{"formula": "Ba3U2VS9", "sg": "No. 164", "xc": "r²SCAN+rVV10", "theoretical E_gap [eV]": 0.56}
{"formula": "C10H10CrO5S", "sg": "P-1", "xc": "r²SCAN+rVV10", "nearest-neighbour bond length d(H–C) [Å]": 1.09, "nearest-neighbour bond length d(C–O) [Å]": 1.15, "C–C nearest-neighbor distance [Å]": 1.49, "nearest-neighbour bond length d(C–S) [Å]": 1.67, "nearest-neighbour bond length d(Cr–C) [Å]": 1.87}
{"formula": "CaCe2Se2F4", "sg": "No. 139", "xc": "r2SCAN", "electric field gradient V_zz at F [×10²¹ V/m²]": 1.01, "asymmetry parameter η of the F EFG tensor": 0.64}
{"formula": "ScNiAl3", "sg": "No. 62", "xc": "r2SCAN", "second-order elastic constant C11 [GPa]": 203, "second-order elastic constant C12 [GPa]": 62.8, "second-order elastic constant C13 [GPa]": 61.4, "second-order elastic constant C22 [GPa]": 180, "second-order elastic constant C23 [GPa]": 79.9, "second-order elastic constant C33 [GPa]": 179}